DFT results

We ran r2SCAN on Y₂BiI (space group P4/mmm) and found that its magnetic moment is 0.00 μB/atom.

When Ba₂CuSbF₂ (space group R3m) is calculated with r2SCAN+rVV10 with independent particles and HSE06's gap, at long wavelengths, the static birefringence Δn (IPA) is 0.468 and the independent-particle refractive index in the long-wavelength limit is 2.62.

We ran r2SCAN on NaBaCoH6 (space group F-43m) and found that its maximum electromechanical coupling coefficient k_t² is 7.0 %, its highest longitudinal piezoelectric charge constant is 21.6 pC/N, its highest longitudinal piezoelectric stress constant is 0.58 C/m², its maximum effective transverse piezoelectric coefficient e31,f is 0.70 C/m², its largest g_33 over all crystal orientations is 214.0 mV m/N and its max. harvester FoM e31,f²/ε is 5.4 GPa.

We ran PBEsol on LiSrH₂Br (space group P4/nmm) and found that its magnetic moment is 0.00 μB/atom.

We ran PBEsol on Ni₃CdInS₂ (space group R3̄m) and found that its N(E_F) is 0.44 per eV per atom.

We ran r2SCAN+rVV10 on NaTlCO3 (space group C2/m) and found that its static k value is 13.9.

We ran r2SCAN+rVV10 on LiHfCoSn (space group F4̄3m) and found that its ΔE_f is -0.42 eV/atom.

When Li₂FeIO₆ (space group R3̄) is calculated with PBEsol, harmonic, the minimum PBEsol ω_opt at Γ (< 0 if imaginary) is 92 cm-1, the highest zone-centre vibrational frequency in PBEsol neglecting LO–TO splitting is 593 cm-1, the lowest cell-doubling zone-boundary phonon frequency from PBEsol (imaginary frequencies given as negative) is 88 cm-1, the most negative imaginary-mode wavenumber calculated with the PBEsol functional (0 if none) is 0 cm-1, the maximum phonon frequency (PBEsol) is 660 cm-1 and the mean vibrational frequency calculated with the PBEsol functional is 356 cm-1.

When CaHF (space group F4̄3m) is calculated with r2SCAN, the ρ is 2.50 g/cm^3, the decomposition energy ΔE_d (compound minus competing phases) is 24 meV/atom and the cohesive energy is 4.20 eV/atom.

We ran r2SCAN on ScThN2 (space group R-3m) and found that its ρ is 8.80 g/cm^3, its decomposition energy ΔE_d (compound minus competing phases) is 155 meV/atom, its cohesive energy is 6.68 eV/atom and its N(E_F) is 0.27 per eV per atom.

When Na₇CdPb (space group F222) is calculated with r2SCAN, the solar absorptance of a flat surface is 25 %, the plasmonic quality factor −ε_1/ε_2 at 555 nm is 1.80, the reflectance (555 nm) is 72 %, the daylight transmittance at a film thickness of 10 nm is 57 %, the reflectance contrast between polarisations at 555 nm is 35 points and the ratio of the second-largest to the largest principal plasma energy is 0.64.

When Li3Cu2SbO6 (space group C2/c) is calculated with derived from harmonic phonons (r2SCAN, with PBEsol's Born charges), the harmonic ρc_v(298 K) from r2SCAN is 3.21 MJ/(m³·K).

We ran PBE, from the Fermi surface on LiIr₂Be (space group Fm3̄m) and found that its mean plasma energy ħω_p is 10.05 eV.

We ran r2SCAN on Li₂ZnGe (space group F4̄3m) and found that its theoretical smallest valence-to-conduction band separation at the same k-point is 0.98 eV.

We ran LDA on Li₃In (space group P4/mmm) and found that its mean atomic volume is 17.1 Å³ per atom.

We ran r2SCAN on CsBa₂Nb₃O₁₀ (space group P4/mmm) and found that its electron DOS mass is 0.88 m0, its smallest principal value of the conduction-band effective mass tensor is 0.31 m0, its interband spacing to the next-higher band at the electron band edge is 0.54 eV, its DOS effective mass m_d* for holes is 3.64 m0, its smallest principal effective mass of holes is 1.31 m0 and its splitting between the top two valence bands at the VBM is 0.00 eV.